DFT results

## Ag2BaS4V [I222]
DFT-HSE06 results
mean atomic volume: 24.0 Å^3/atom

## Al2As2GaInSb2 [Pm], under biaxial strain of +1.5% in the (010) plane
GW (G0W0 from r2SCAN) results
calculated direct band gap: 0.749 eV

## AlMnRu2 [R-3m]
CHGNet 0.3.0 (machine-learned potential) results
ω_max(Γ) of the simulation cell: 209.4 cm-1

## GaGeMg2 [Amm2]
PBEsol+SOC results
near-Fermi-level density of states (DOS, window half-width ≈ 0.2 eV): 0.215 states/eV per atom
average electron speed at the Fermi level: 8.291 10⁵ m/s

## CdCu2GeSSe2Te [Cm]
DFT-r2SCAN results
mean S–neighbor distance (4 nearest neighbors): 2.348 angstrom
mean Te–neighbor distance (4 nearest neighbors): 2.639 angstrom

## Al3Li2Sr [P6/mmm]
LAK results
mean atomic volume: 20.3 Å^3/atom

## Cd2Mg2S3Se [P1]
rev-vdW-DF2 results
remark: doubtful: it includes the strain energy of another functional's geometry
energy of mixing ΔE_mix (reference states: MgCdS2 and MgCdSe2, both in space group P1): 3.039 meV atom⁻¹

## LaPt2Sb2Sr [P-3m1]
AM05 results
ΔH_f: -1.04 eV atom⁻¹